Simulation summary

MgHg₂ZnSe₄ in P-42m / PET-OMat-S (machine-learned potential) / incompressibility: 45 GPa
SiCO₂Cl in C2/m / GGA-PBEsol / incompressibility: 2 GPa
AlGaPBi in Cc / PET-MAD-S 1.6 (machine-learned potential) / incompressibility: 58 GPa
Ag₅In in P-62m / GGA-PBEsol / incompressibility: 110 GPa
PtCuAl₂ in P-6m2 / HSE / incompressibility: 136 GPa
LaNbAl4 in F-43m / HSE / incompressibility: 100 GPa
Al₂Sn₄O₁₁ in P-1 / rVV10 / incompressibility: 131 GPa
Ba₂MgAs₂ in Cmc2₁ / MACE-MPA-0 (machine-learned potential) / incompressibility: 33 GPa